When Pb2Rb2Se2S [C2/m, monoclinic] is calculated with r2SCAN+rVV10, the electron occupation of the 4p subshell per rubidium atom is 6.0, the band center ε_4p − E_VBM of occupied Rb states is -11.10 eV, the electron occupation of the 6s subshell per lead atom is 1.9, the band center ε_6s − E_VBM of occupied Pb states is -7.42 eV, the electron occupation of the 6p subshell per lead atom is 1.7 and the electron occupation of the 4p subshell per selenium atom is 4.8.
We ran r²SCAN on Zn2Ir3Fe [Cmmm, orthorhombic] and found that its electron occupation of the 3d subshell per iron atom is 6.4, its occupied Fe 3d band centre relative to E_F is -3.99 eV, its electron occupation of the 5d subshell per iridium atom is 8.3, its occupied Ir 5d band centre relative to E_F is -2.80 eV, its electron occupation of the 3d subshell per zinc atom is 10 and its occupied Zn 3d band centre relative to E_F is -7.03 eV.